DFT results

With r2SCAN meta-GGA, we obtain for Ba2PtSi [Cmcm] a magnetic moment of 0.00 μB/atom.

With r2SCAN meta-GGA, we obtain for MnAg2 [I4/mmm] a volume of 16.7 Å³/atom.